First-principles data

We ran DFT (PBE) on PbSi2N4 in I-42d (remark: doubtful) and found that its reciprocal of the direction-averaged inverse hole effective mass is 2.377 m0.
We ran DFT (PBEsol) on SnGe3Se2S2 in Pm (biaxial ε∥ = +3%, (001) plane) and found that its reciprocal of the direction-averaged inverse hole effective mass is 0.664 m0.
When a two-dimensional crystal of SnBiSbTe4 (uniaxially strained in-plane by +3%, normal to a shortest lattice vector) is calculated with DFT (PBE), the reciprocal of the direction-averaged inverse hole effective mass is 0.382 m0, the strain energy per atom is 4.627 meV atom⁻¹ and the 2D uniaxial stress σ (positive in tension) is 2.053 N/m.
When Na2Ba2H3F3 in P-4m2 (at 6 GPa) is calculated with DFT (PBEsol), the reciprocal of the direction-averaged inverse hole effective mass is 1.566 m0.